Simulation summary

compound & space group & case & lab value & theory & remark & result \\
\hline
spinel iron chromium sulfide & - & - & saturation moment per atom 0.227 μB (spinel) & r2SCAN & - & magnetisation 0.19 T \\
Fe$_{14}$GaGe & No. 65 & - & - & r2SCAN + SOC & - & magnetic anisotropy constant 0.29 MJ/m³; magnetic anisotropy energy 0.025 meV per magnetic atom; magnetic anisotropy field 0.33 T; magnetic hardness parameter 0.27; bound on the energy product 496 kJ/m³ \\
Sr$_8$Cu$_2$Au & No. 12 & Mössbauer hyperfine parameters of 197Au & - & r2SCAN & - & quadrupole splitting (Au) -0.21 mm/s; field gradient Vzz (Au) -1.82 ×10²¹ V/m²; field gradient's asymmetry (Au) 0.86 \\
GST124(0001) covered by bismuth oxide (010) & - & - & - & r2SCAN+rVV10 with HSE06 band edges & this method missed its lab check & conduction offset (film less substrate) 1.48 eV \\
PtCu$_6$Au$_5$ & No. 71 & - & - & r2SCAN & - & field gradient Vzz (Pt) 5.18 ×10²¹ V/m²; field gradient's asymmetry (Pt) 0.27 \\
Ta$_2$Fe$_7$ & No. 69 & - & - & r2SCAN + SOC & - & orbital moments (spins along c, Ta) -0.017 μB; orbital moments (spins along b, Ta) -0.026 μB \\
Hg$_2$IrBr$_8$ & No. 12 & Mössbauer hyperfine parameters of 193Ir & - & r2SCAN+rVV10 & - & quadrupole splitting (Ir) -3.23 mm/s; field gradient Vzz (Ir) -21.0 ×10²¹ V/m²; field gradient's asymmetry (Ir) 0.02 \\
Ba$_4$O$_3$ & No. 215 & nitrogen substitutional on oxygen & - & HSE06 & - & transition level above valence band (0/-1) 0.02 eV; transition level below conduction band (0/-1) 0.43 eV \\
Co$_4$Al$_3$Si & No. 123 & - & - & r2SCAN & - & colour CIELAB (C*) 4 \\
Na$_3$AlF$_7$ & No. 2 & - & - & r2SCAN shifted to the HSE06 gap & - & Abbe number 7.7 \\
wollastonite (calcium metasilicate) & No. 2 & calcium self-interstitial, at the defect's most favorable μ limit & - & r2SCAN with HSE06 band edges & further charges may be stable & formation energy with Fermi level in mid gap 0.63 eV \\
V4Mo3Fe & P4/mmm & - & - & r2SCAN + SOC & - & orbital moments (spins along c, Fe) 0.047 μB; orbital moments (spins along a, Fe) 0.050 μB \\
PbCdO$_3$ & No. 62 & p-type carriers & - & r2SCAN + SOC & The undoped crystal's own electrons and holes change the coefficient by 10 μV/K or more up to 10¹⁹ per cm³ at 300 K, up to 10²⁰ at 600 K and up to 10²¹ at 900 K, and the second set's often at heavier doping and lower temperature too. Those values, of which some even have their sign reversed, hang on the gap, and on giving electrons and holes the same relaxation time. r2SCAN usually makes a gap too narrow & highest power factor over relaxation time (600 K) 29 ×10¹⁰ W/(m K² s); highest power factor over relaxation time (900 K) 20 ×10¹⁰ W/(m K² s) \\
CsFeCl4 & Pnma & - & - & r2SCAN+U+rVV10 & - & universal anisotropy index 3.6 \\
Yb2RhIrO6 & C2/m & - & - & r2SCAN & - & field gradient Vzz (Ir) -16.4 ×10²¹ V/m²; field gradient's asymmetry (Ir) 0.04; quadrupole coupling size (Ir) 323 MHz; highest NQR line (Ir) 162 MHz \\
wesselsite (strontium copper tetrasilicate) & - & evaluated at temperature T = 300 K & - & r2SCAN & - & lattice thermal conductivity within one 100 nm grain (a) 2.1 W/(m K); lattice thermal conductivity within one 100 nm grain (b) 2.1 W/(m K); lattice thermal conductivity within one 100 nm grain (c) 1.0 W/(m K) \\
Ni2CuAuN & P4/mmm & 197Au Mössbauer spectrum & - & r2SCAN & - & quadrupole splitting (Au) -0.85 mm/s; field gradient Vzz (Au) -8.06 ×10²¹ V/m²; field gradient's asymmetry (Au) 0.00 \\
LaCoRh$_2$B & No. 123 & - & - & r2SCAN + SOC & - & orbital moments (spins along a, B) -0.002 μB \\
SrNiN & No. 123 & - & - & r2SCAN & - & plasma frequency 1.05 eV; rms Fermi velocity 2.66 ×10⁵ m/s; resistivity times mean free path 137 ×10⁻¹⁶ Ω m²; lowest plasma frequency 0.74 eV; highest plasma frequency 1.49 eV; resistivity times mean free path along best axis 69.9 ×10⁻¹⁶ Ω m² \\
Ti$_4$Nb$_4$Ir & No. 139 & Mössbauer hyperfine parameters of 193Ir & - & r2SCAN & - & quadrupole splitting (Ir) 3.88 mm/s; field gradient Vzz (Ir) 25.2 ×10²¹ V/m²; field gradient's asymmetry (Ir) 0.00 \\
KCe$_2$S$_6$ & No. 71 & - & - & HSE06 & - & sizes of the largest moments within atomic spheres (Ce) 0.98 μB \\
CoIr & No. 12 & - & - & r2SCAN + SOC & - & orbital moments (spins along [−0.40 0 1], Ir) 0.034 μB; orbital moments (spins along b, Co) 0.099 μB; orbital moments (spins along b, Ir) 0.072 μB \\
Pd8Au2As & P4/mmm & 197Au Mössbauer spectrum & - & r2SCAN & - & quadrupole splitting (Au) 0.12 mm/s \\
Sr$_2$Pt$_2$In$_3$ & No. 12 & - & - & r2SCAN & - & field gradient Vzz (Pt) 17.4 ×10²¹ V/m²; field gradient's asymmetry (Pt) 0.15 \\
Zn$_2$WO$_4$ & No. 15 & niobium substitutional on tungsten, at the defect's most favorable μ limit & - & r2SCAN with HSE06 band edges & - & formation energy with Fermi level at valence band top (charge 0) 0.87 eV; formation energy with Fermi level at valence band top (charge -1) 0.89 eV \\
Y2MgCo2 & Immm & - & - & r2SCAN + SOC & - & orbital moments (spins along [1 −0.46 0], Co) 0.065 μB; orbital moments (spins along [0.82 1 0], Co) 0.069 μB \\
Ra2NiCl6 & Fm-3m & - & - & r2SCAN+U+rVV10 & - & field gradient's asymmetry (Ra) 0.00 \\
half-Heusler TiPtSn & - & - & - & HSE06 + SOC & - & undoped Seebeck coefficient with scattering by density of states (600 K) 66 μV/K; undoped Seebeck coefficient with scattering by density of states (900 K) 78 μV/K \\
Sr$_6$N$_2$Te$_3$ & No. 139 & - & - & r2SCAN + SOC & The undoped crystal's own electrons and holes change the coefficient by 10 μV/K or more up to 10¹⁸ per cm³ at 900 K, and the second set's often at heavier doping and lower temperature too. Those values hang on the gap, and on giving electrons and holes the same relaxation time. r2SCAN usually makes a gap too narrow. HSE06 gives these bands a gap of 1.59 eV & undoped Seebeck coefficient (c, 600 K) 3 μV/K; undoped Seebeck coefficient (c, 900 K) 21 μV/K \\
magnesium imide & No. 175 & hydrogen monovacancy, 6j site at (0.24, 0.66, 0) & - & HSE06 & - & transition level above valence band (0/-1) 1.72 eV; transition level below conduction band (0/-1) 1.79 eV \\
MnAgZn6 & P4/mmm & - & - & r2SCAN + SOC & - & orbital moments (spins along c, Mn) 0.010 μB; orbital moments (spins along a, Mn) 0.011 μB \\
In$_{0.125}$Al$_{0.375}$Ga$_{0.5}$N/gallium nitride on a (10$\bar{1}$0) GaN substrate & - & - & - & HSE06 + SOC & this method failed a lab check: barrier for holes & hole barrier from the first layer into the second -0.163 eV \\